When Ba3Sr3Pb2SbGe3 [C2] (+2% biaxial strain in the (010) plane) is calculated with r²SCAN, the lattice parameter along the a axis is 10.52 Å, the unit-cell parameter b is 12.11 Å, the unit cell dimension c is 6.906 Å, the density is 5.520 g/cc, the average distance from each atom to its closest neighbor is 3.206 Å and the shortest center-to-vertex distance in the Ge coordination polyhedron is 2.902 Å.